chalcopyrite MgSiAs2 (space group I-42d), (110) surface, 8.4 Å film | r²SCAN+rVV10 (remark: doubtful: it includes the strain energy of another functional's geometry) | specific surface energy 0.9 J m⁻²
L10 PdPt | PET-MAD-S 1.6 (machine-learned potential) | mean atomic volume 15 Å3/atom
FeSe (space group #129), 2D sheet, number of layers: 2 | DFT (PBE) (remark: doubtful) | DOS within ~0.2 eV of E_F 0.743 states/eV per atom
CoAuPb4(100) surface (space group #97), 13.8 Å thick layer | DFT-LDA | specific surface energy 0.5 J m⁻²